[RPBE on r2SCAN geometries] Ti2N (space group P42/mnm, #136), Mn incorporated on the Ti sublattice (Mn_Ti) (remark: not checked against measurements): solution energy (against bulk Mn and bulk Ti) = 1.63 eV
[transition-state theory on ωB97M(2)//PBE0-D3(BJ)] gas-phase reaction Ta(OMe)5 → TaH(OMe)4 + HCHO (remark: not checked against measurements; the saddle lies below the separated products): log10 of the high-pressure rate constant in s⁻¹ (200 °C) = -8.8, log10 of the high-pressure rate constant in s⁻¹ (300 °C) = -4.9, log10 of the high-pressure rate constant in s⁻¹ (400 °C) = -2.2
[rev-vdW-DF2] clean Ru(0001) surface, band of the antisymmetric N-H stretch of NH2 bonded to two Ru (one mode per cell) at the reacting site after the step NH3 → NH2* + H* (NH3 dissociates at a bond to H), lateral cell size 1.0 nm² (remark: not checked against measurements; the product may have lower forms): infrared intensity (per cell, field normal to the surface) = 0.2 km/mol
[DFT (r2SCAN)] zinc blende AlN with Y on 4.17% of the cation sites, stress-free, one quasi-random Al46Y2N48 cell (remark: not checked against measurements): lattice constant a = 4.407 Å
[rev-vdW-DF2 on r2SCAN+rVV10 geometries] Si32P4O74 supercell representing PSG with Si/P = 8, reaction P-O + H2O → P-OH + H-O of one molecule with one P-O bond, for the bond with the lowest-lying transition state identified (remark: barely checked against measurements; the glass is a bond-switching model; probably about 0.2 eV too low, to judge by coupled cluster on molecules; a higher saddle may lie on the way; the H passes by way of another atom): activation barrier (from the molecule's lowest state beside the bond) = 1.12 eV
[r2SCAN ΔSCF on r2SCAN+rVV10 geometries] amorphous SiO2 with 4.1 Si-CH3 groups/nm², C atom (in a molecule with no bond to the surface; bonded to N and 2 C; C-N 1.36 Å, C-C 1.39 to 1.41 Å) of intact adsorbed benzotriazole, areal coverage of 0.69 per square nanometer (remark: not checked against measurements; one small patch, and a learned potential made the glass): core-level C 1s binding-energy shift (relative to C bonded to N and 2 C in gaseous benzotriazole, 1.36, 1.39 and 1.41 Å from its heavy neighbours) = -1.32 eV, initial-state part of the C 1s shift (relative to C bonded to N and 2 C in gaseous benzotriazole, 1.36, 1.39 and 1.41 Å from its heavy neighbours) = -0.43 eV, final-state (screening) part of the C 1s shift (relative to C bonded to N and 2 C in gaseous benzotriazole, 1.36, 1.39 and 1.41 Å from its heavy neighbours) = -0.89 eV
[one-shot HSE06 on r2SCAN+rVV10 orbitals and geometries] vacuum-separated HfO2 (011) slab containing 8 cation layers and constructed from the monoclinic structure (space group P21/c), 37 Å² surface cell, 3 × (one O swapped for 2 F) on each of the top and bottom faces (remark: this method missed its lab check; the k-mesh can miss a band edge): ionisation energy (from the bulk band edge, mean of both faces) = 10.49 eV
[r2SCAN+rVV10//rev-vdW-DF2] flake-C10 adsorbed on Mo(321), flake-C10: two fused rings of six bare carbon atoms (remark: the same calculation in rev-vdW-DF2 missed its lab check): formation energy (against CH4(g) and H2(g)) = 14.49 eV
[HSE06 on r2SCAN+rVV10 geometries] Si substituting for Hf at a (011)-oriented head-to-tail 90° domain wall in ferroelectric orthorhombic HfO2 (Pca21), twin with axes permuted to (a,c,b), O remaining in its tetrahedral cation cage as the wall advances, one defect of charge 0 per 74 Å² of wall, located at (0.5, 0.5, 0) in the nonpolar parent cell (remark: not checked against measurements; the wall slides freely from some places; only estimated from the clean wall's barrier): highest overall climb for the wall to pass the defect (easier direction) = 1.060 eV, highest overall climb for the wall to pass the defect (harder direction) = 1.073 eV
[rev-vdW-DF2] scission of surface-bound Rh(CH2CHCH2)3 into surface-bound Rh(CH2CHCH2)2 and CH2CHCH2 on Rh(111) predosed with O to 10.2 atoms/nm², simulation cell of 1.57 nm² in the surface plane (remark: this method missed its lab check on clean surfaces' barriers; the path may rise further; only an estimate, as no saddle converged): activation barrier from the adsorbed reactant = 0.15 eV
[rev-vdW-DF2] Ir(110) substrate with a pseudomorphic W coating (remark: the same calculation in r2SCAN+rVV10 missed its lab check on wetting): energy per atom to add monolayer 1 from the unstrained bulk metal (negative if it wets) = -0.11 eV, energy per atom to add monolayer 2 from the unstrained bulk metal = 0.48 eV, energy per atom to add monolayer 3 from the unstrained bulk metal = 0.26 eV, change in surface energy from the first monolayer, against the bulk metal = -0.17 J/m², binding energy per atom of the first monolayer against free atoms (positive if bound) = 8.84 eV, energy per atom to bury the first monolayer under the substrate's top layer = -0.71 eV
[r2SCAN+rVV10] Si44O66 model of amorphous SiOₓ with x = 1.5, reaction Si-O + HF → Si-F + H-O of one molecule with one Si-O bond, at one 1.63 Å bond picked as typical, with the attacked Si bonded to 3 O and 1 Si, and the leaving O to 2 Si at an angle of 146° to the bond, in the product (remark: the glass is a bond-switching model): distance from the attacked Si to the leaving O = 2.71 Å, distance from the attacked Si to the molecule's F = 1.62 Å, distance from the molecule's F to the transferred H = 3.35 Å, distance from the leaving O to the transferred H = 0.97 Å
[r2SCAN+rVV10] SiH3(NMe2) adsorbed on TiN(111), with a full layer of NH in the places of the next N, adsorbed without dissociation, 1.08/nm² (remark: an idealized termination): net Bader charge on the adsorbate = 0.02 e, work function change on adsorption = -0.08 eV
[LC-ωPBE-D3(BJ)/SMD//B3LYP-D4 with no outer waters] aqueous conversion of [ZnF(OH)(H2O)3] (trigonal bipyramidal, singlet) to [ZnF(OH)(H2O)4] (octahedral, singlet), balanced with H2O(l) (remark: not checked against measurements): standard Gibbs energy change at 25 °C = 18.8 kJ/mol
[DFT-LDA] Ce-substituted Pca2₁ ZrO2, 6.25% of cation sites, Zr30Ce2O64 SQS supercell, one configuration, matched to the polar phase's (111) plane at -2% biaxial strain, own lowest-energy orientation (remark: not checked against measurements): shortest edge of the pseudocubic cell = 5.018 Å, middle edge of the pseudocubic cell = 5.032 Å, longest edge of the pseudocubic cell = 5.179 Å
[DFT (r2SCAN)] amorphous indium gallium zinc oxide with an atomic ratio of In:Ga:Zn = 2:3:1, O atom (bonded to 3 Ga; 3.09 Å from the defect) at an O vacancy (charge +2; the missing O was bonded to 1 In and 2 Ga; nearest metals In at 2.1 Å, Ga at 2.3 Å, Ga at 2.5 Å, Ga at 2.6 Å and Ga at 3.5 Å) (remark: such values missed their lab check; a learned potential made the glass): quadrupole coupling C_Q of ¹⁷O = 5.14 MHz, field-gradient asymmetry η = 0.69
[DFT (PBEsol)] La,Nb-codoped polar orthorhombic ZrO2 (Pca2₁) with 6.25% La and 6.25% Nb on the cation sites, cell and ions relaxed to zero stress, single Zr28La2Nb2O64 SQS cell, single-domain state, 1 along the long axis, 3 along P measured from the fluorite phase (remark: not checked against measurements): piezoelectric constant d33 = -3.4 pm/V, piezoelectric constant d31 = -3.7 pm/V, piezoelectric constant d32 = -2.5 pm/V, piezoelectric constant d15 = -3.8 pm/V, piezoelectric constant d24 = 11.2 pm/V, piezoelectric constant d33,f of a clamped film (along c) = -5.45 pm/V
[ωB97X-D3(BJ)] gaseous Rh(CO)(PF3), name: carbonyl(trifluorophosphine)rhodium: Rh-C distance = 1.878 Å, Rh-P distance = 2.141 Å, C-Rh-P angle = 98 degrees
[r2SCAN-D4//ωB97X-D3(BJ)] gas-phase ion-pair formation e⁻ + SiH3(OEt) → SiH3⁻ + OEt⁺ (rearranged) + e⁻ (remark: not checked against measurements): thermochemical threshold energy at 0 K = 9.50 eV
[ωB97M-V without VV10//ωB97X-D3(BJ)] gaseous TiF3(NMe2), name: (dimethylamido)trifluorotitanium (remark: not checked against measurements): mean static electronic polarizability = 10.3 Å³
[r2SCAN+rVV10] WSe2/MoSe2/WSe2 van der Waals heterostructure with the stacking sequence AbA/BcB/AbA, stacking listed bottom to top, anions in uppercase, layers strained to a common in-plane lattice constant (remark: not checked against measurements): electron transfer upward from layer 1 to layer 2 = 2.46 ×10¹² cm⁻², electron transfer upward from layer 2 to layer 3 = -2.46 ×10¹² cm⁻²
[optB88-vdW//r2SCAN+rVV10] clean W(110) surface, reaction AlMe2(OiPr) → AlC4H10O* + CH3* (AlMe2(OiPr) = isopropoxodimethylaluminium) at a full inhibitor layer of bis(dimethylamino)dimethylsilane (bound by SiMe2(NMe2)2 → SiC4H12N* + C2H6N*; 1.3 per nm²), lateral cell area: 1.48 nm² (remark: not checked against measurements; from a constrained structure, not a true saddle; the top may be a constrained point on the way into the layer): transition-state energy (relative to the separated reactants) = 0.12 eV, shift of the transition-state energy by the inhibitor (inhibited less uninhibited surface, each at its best site) = 2.66 eV
[HSE06 on r2SCAN geometries] a-In-Zn-O (cation ratio In:Zn = 2:1), In atom (bonded to 5 O; 3.87 Å from the defect) at an O vacancy holding one H (charge -1; as H on metal; the missing O was bonded to 3 In and 1 Zn; nearest metals In at 1.8 Å, In at 2.0 Å, Zn at 2.1 Å, In at 3.2 Å and In at 3.4 Å) (remark: such values missed their lab check, which had only other elements; a learned potential made the glass; it may ionize in a larger cell; metals trap two of the electrons, and in HSE06 such forms are almost never as stable as charge +1; includes a lasting rearrangement of the glass): quadrupole coupling C_Q of ¹¹⁵In = 248 MHz
[DFT (r2SCAN)] a-In-Ga-O (cation ratio In:Ga = 3:1), O atom (bonded to 2 In and 1 Ga; 3.38 Å from the defect) at interstitial H (charge -1; as a hydroxyl; nearest metals In at 2.6 Å, In at 2.6 Å, In at 2.7 Å, Ga at 2.8 Å and Ga at 2.9 Å) (remark: such values missed their lab check; a learned potential made the glass; it may ionize in a larger cell; metals trap two of the electrons, and in HSE06 such forms are almost never as stable as charge +1): quadrupole coupling C_Q of ¹⁷O = 6.15 MHz, field-gradient asymmetry η = 0.33
[PBE0-D3(BJ)//ωB97X-D3(BJ)] gas-phase ion-pair formation e⁻ + AlBr3(SMe2) → AlBr2(SMe2)⁺ + Br⁻ + e⁻ (remark: not checked against measurements): thermochemical threshold energy at 0 K = 7.16 eV
[RPBE//rev-vdW-DF2] Pt2Si(103) slab (space group I4/mmm, #139), outer planes as cut: Pt/Si/Pt/Pt at depths of 0.0/0.4/0.9/1.8 Å, axes: 4.0 × 4.0 × 6.0 Å (remark: not checked against measurements): surface energy = 1.40 J/m²
[r2SCAN + T-matrix and Boltzmann transport] c-BN, Ga incorporated on the B sublattice (Ga_B), charge-neutral (remark: this method missed its lab check): threshold defect concentration (lowering the lattice thermal conductivity at 300 K by 10%) = 3.3e+18 cm⁻³, threshold defect concentration (lowering the lattice thermal conductivity at 300 K by 50%) = 6.7e+19 cm⁻³
[transition-state theory on rev-vdW-DF2//r2SCAN+rVV10] amorphous Si3N4 with 4.3 NH2 and 4.3 NH per 100 Å² of surface, reaction imidazole → N2C3H3* + H* (by N-H scission, opening one of the surface's Si-N bonds), 1.16 nm² supercell, gas pressure 10 Pa (remark: this method missed its lab check on sticking probabilities; its edge-sharing tetrahedra may be unusually reactive; one patch of a glass that a learned potential made; the product can fall back, so it assumes a further step that takes 1 s; the slab has a lower form): log10 of the net rate per site in s⁻¹, ignoring competing reactions (150 °C) = -6.2, log10 of the net rate per site in s⁻¹, ignoring competing reactions (250 °C) = -7.5, log10 of the net rate per site in s⁻¹, ignoring competing reactions (350 °C) = -8.3, log10 of the net rate per site in s⁻¹, ignoring competing reactions (450 °C) = -8.9
[LDA on PBEsol geometries] RuAl (space group Pm-3m, #221), chemical (antisite) disorder, long-range order parameter S = 0.91, with 1 fully ordered and 0 fully disordered (remark: run without spin, though such a defect may be magnetic): density of states at the Fermi level = 0.80 states/(eV atom), energy above the perfect crystal = 0.053 eV/atom
[r2SCAN+rVV10] bare (100)-oriented Si surface reconstructed into a p(2×2) pattern of tilted dimers, Ge2H6 adsorbed, lateral cell area: 1.18 nm²: shortest distance from the molecule's H to the surface's Si = 1.76 Å, elongation of the molecule's most stretched Ge-H bond on adsorption = 6 %
[RPBE] Ru/a-W5Si3/Ru junction with an approximately 10 Å film of melt-quenched W5Si3 between hcp Ru(0001) slabs, lowest-E of 3 small models, layers in order from the bottom up, parallel close-packed rows (remark: the same calculation in r2SCAN missed its lab check; a learned potential made the glass): rigid work of separation (at the weakest rigid cut) = 4.30 J/m², relaxed work of separation (at the weakest rigid cut) = 3.35 J/m², rigid work of separation (between the lower Ru and the W5Si3) = 4.53 J/m², rigid work of separation (between the W5Si3 and the upper Ru) = 4.45 J/m²
[CCSD(T)//ωB97X-D3(BJ)] gas-phase dissociative ionization e⁻ + RuMe(CO) → Ru(CO)⁺ + CH3 + 2 e⁻ (remark: not checked against measurements; some of this molecule's thresholds have a large triples correction): thermochemical threshold energy at 0 K = 9.91 eV